formula, system, method, remark, energy of dissociation at 0 K [eV]
the gas-phase dissociation Si(OH)3(OEt)⁺ → Si(OH)3 + OEt⁺ (rearranged), -, ωB97M-V//ωB97X-D3(BJ), not checked against measurements, 1.89
gas-phase dissociation GeCl4(py)⁺ (in loosely held pieces) → GeCl4⁺ + pyridine, py: pyridine, ωB97M-V//ωB97X-D3(BJ), not checked against measurements; DFT may falsely share the charge between the ion's pieces, 2.57
the gas-phase dissociation NiCpF⁺ → NiCp⁺ + F, -, ωB97M-V//ωB97X-D3(BJ), not checked against measurements; spin-contaminated, 3.30
gas-phase dissociation SeCl(OMe)⁺ → SeCl + OCH3⁺ (rearranged), -, ωB97M-V//ωB97X-D3(BJ), not checked against measurements, 0.74
gas-phase dissociation ZnCl2(SMe2)⁺ (in loosely held pieces) → ZnCl2⁺ + Me2S, -, ωB97M-V//ωB97X-D3(BJ), not checked against measurements, 3.53
reaction W(CO)4(NH3)⁺(g) → W(CO)3(NH3)⁺(g) + CO(g), -, ωB97M-V//ωB97X-D3(BJ), not checked against measurements; far from the other functionals, 1.60
the gas-phase dissociation HfHCl⁺ → HfH⁺ + Cl, -, ωB97M-V//ωB97X-D3(BJ), not checked against measurements; spin-contaminated, 4.69
gas-phase dissociation benzotriazole⁻ → C6H4N3 (SMILES c1ccc2c(c1)[N]N=N2) + H⁻, -, ωB97M-V//ωB97X-D3(BJ), not checked against measurements; more diffuse functions might bind the anion more; the ion is at best metastable; a dipole-bound anion wouldn't show in this basis, 3.57
gas-phase dissociation InMe(hfac)⁺ → InMe⁺ + hfac, hfac: hexafluoroacetylacetonato, ωB97M-V//ωB97X-D3(BJ), not checked against measurements, 3.45
reaction Te(NCO)2⁺(g) → Te(NCO)(g) + NCO⁺(g), -, ωB97M-V//ωB97X-D3(BJ), not checked against measurements, 5.57
gas-phase dissociation AsEt2⁻ → AsEt⁻ + C2H5, -, ωB97M-V//ωB97X-D3(BJ), not checked against measurements, 2.43
"Ti(SiCl3)Cl2⁺ + Cl dissociation channel of the isolated, rearranged Ti(SiCl3)Cl3⁺ ion", -, ωB97M-V//ωB97X-D3(BJ), not checked against measurements; a ground state's spin is unsure, 4.23
the gas-phase dissociation ReOF5⁺ → ReOF4⁺ + F, -, ωB97M-V//ωB97X-D3(BJ), not checked against measurements, 0.34
gas-phase dissociation PtMe3⁺ → PtMe2⁺ + CH3, -, ωB97M-V//ωB97X-D3(BJ), not checked against measurements, 3.02
gas-phase dissociation InMe(OH2)⁺ → InMe + H2O⁺, -, ωB97M-V//ωB97X-D3(BJ), not checked against measurements, 5.91
gas-phase dissociation AlHMeCl⁺ → AlHMe + Cl⁺, -, ωB97M-V//ωB97X-D3(BJ), not checked against measurements, 8.43
gas-phase dissociation MoEtCl4⁺ (rearranged) → MoEtCl3⁺ (rearranged) + Cl, -, ωB97M-V//ωB97X-D3(BJ), not checked against measurements, 2.58
gas-phase dissociation SiH2(NMe2)2⁺ → SiH(NMe2)2 + H⁺, -, ωB97M-V//ωB97X-D3(BJ), not checked against measurements, 9.72
gas-phase dissociation ZrCp2⁺ → ZrCp⁺ + Cp, -, ωB97M-V//ωB97X-D3(BJ), not checked against measurements, 5.07
removal of one neutral oxygen atom from gaseous PtO3⁻ to leave PtO2⁻, -, ωB97M-V//ωB97X-D3(BJ), not checked against measurements, 2.63
the gas-phase dissociation RhCl2⁺ → RhCl⁺ + Cl, -, ωB97M-V//ωB97X-D3(BJ), not checked against measurements; a ground state's spin is unsure, 1.74
dissociation of gas-phase NbOF3⁺ into NbF3⁺ and O, -, ωB97M-V//ωB97X-D3(BJ), not checked against measurements, 3.79
gas-phase dissociation AsH2(SMe)⁺ → AsH2⁺ + SMe, -, ωB97M-V//ωB97X-D3(BJ), not checked against measurements, 3.12
removal of one neutral oxygen atom from gaseous SnOF⁻ to leave SnF⁻, -, ωB97M-V//ωB97X-D3(BJ), not checked against measurements, 5.35
gas-phase dissociation PCl2(OiPr)⁻ → PCl(OiPr)⁻ + Cl, -, ωB97M-V//ωB97X-D3(BJ), not checked against measurements, 3.30
dissociation of gas-phase RuHF2⁺ into RuF2⁺ and H, -, ωB97M-V//ωB97X-D3(BJ), not checked against measurements, 2.03
gas-phase dissociation GaH3(NCMe)⁻ → GaH3⁻ + MeCN, NCMe: acetonitrile, ωB97M-V//ωB97X-D3(BJ), not checked against measurements, 0.50
unimolecular decomposition AlCl2Br⁻ → Cl⁻ + AlClBr in vacuum, -, ωB97M-V//ωB97X-D3(BJ), not checked against measurements, 2.70
the gas-phase dissociation TeH(NEtMe)⁺ → TeH + NEtMe⁺ (rearranged), -, ωB97M-V//ωB97X-D3(BJ), not checked against measurements; the ion is at best metastable, -0.63
dissociation of gas-phase OsOF⁺ into OsO⁺ and F, -, ωB97M-V//ωB97X-D3(BJ), not checked against measurements; a ground state's spin is unsure; spin-contaminated, 4.85
unimolecular decomposition CI3⁻ → I⁻ + CI2 in vacuum, -, ωB97M-V//ωB97X-D3(BJ), not checked against measurements, 1.32
gas-phase dissociation Ta(OMe)5⁺ → Ta(OMe)4⁺ + OCH3, -, ωB97M-V//ωB97X-D3(BJ), not checked against measurements, 0.66